DFT results

Ta₅Mo₂ intermetallic (C2/m) was studied in r²SCAN, where its formation energy equals -0.14 eV per atom.